With LAK on r2SCAN geometries, we obtain for a Zn atom (bonded to 4 O; to 5 O without the defect; 2.54 Å from the defect) at an O vacancy (charge 0; the missing O was bonded to 1 In and 3 Zn; nearest metals Zn at 1.6 Å, Zn at 1.8 Å, In at 1.9 Å, Zn at 2.5 Å and Ga at 3.3 Å) in amorphous InGaZnO₄ (remark: such values missed their lab check; a learned potential made the glass) a quadrupole coupling C_Q of ⁶⁷Zn of -24.3 MHz. Calculations on Si in Fd3̄m, cubic (uniaxial tension along [100] superimposed on a constant hydrostatic pressure of 4 GPa, other stress components relaxed, stress and strain relative to the hydrostatic state) with r²SCAN yield a shortest Si-Si distance (among the unstrained crystal's neighbours, at the highest stress) of 2.46 Å and a longest Si-Si distance (among the unstrained crystal's neighbours, at the highest stress) of 2.46 Å. Calculations on the reaction CNH* → NH* + C* on Si-terminated TiSi(210) (axes b < c < a) with harmonic transition-state theory on rev-vdW-DF2 (remark: this method missed its lab check on barriers; the surface itself rearranges) yield a log10 of the backward rate constant in s⁻¹ (300 °C, per site at unit coverages) of -2.3. Calculations on the gas-phase DEA channel SiH₃(OH) + e⁻ → SiH₃⁻ + OH with CCSD(T)//ωB97X-D3(BJ) (remark: not checked against measurements) yield a thermochemical threshold energy at 0 K of 3.87 eV. With rev-vdW-DF2, we obtain for an adatom of F on free-standing monolayer GaS (remark: the same atoms are lower as another defect; such values missed their lab check) a transition level above valence band (+1/0) of 1.00 eV, a transition level below conduction band (+1/0) of 1.43 eV, a transition level relative to the vacuum level (+1/0) of -5.45 eV, a transition level above valence band (0/-1) of 1.27 eV, a transition level below conduction band (0/-1) of 1.16 eV and a transition level relative to the vacuum level (0/-1) of -5.18 eV. With PBEsol ΔSCF on r2SCAN+rVV10 geometries, we obtain for a surface Mo atom (bonded to H and 10 Mo, and to Ta of the adsorbate; 0.1 Å above the adsorbate-free surface's top heavy atom) beside intact adsorbed Ta(NMe2)5 on Mo(110) (clean surface) (adsorbed at a surface density of 0.89 × 10¹⁴ per cm²) (remark: its lab check passed, but had no case like this; partly dissociated, with a bond stretched by over 18%; at best metastable, as a reacted form is lower) a core-level Mo 3d5/2 binding energy (from the Fermi level, calibrated to one measured line) of 227.75 eV and a core-level Mo 3d5/2 binding-energy shift (relative to the substrate's own line) of -0.15 eV. Calculations on a Ga atom (bonded to 4 O at 1.85 to 1.91 Å) in amorphous In-Ga oxide (In:Ga = 1:2) (defect-free, quenched sample 1) with LAK on r2SCAN geometries (remark: such values missed their lab check; a learned potential made the glass) yield a quadrupole coupling C_Q of ⁷¹Ga of 14.7 MHz. Calculations on C at the (101̄3)[12̄10] symmetric tilt boundary in hexagonal close-packed Ru (interstitial, 4.5 solute atoms/nm²) with r²SCAN yield a shortest C-Ru distance of 2.07 Å, a Bader charge of the C solute of -0.81 e and an expansion normal to the boundary, relative to the clean one of 0.15 Å.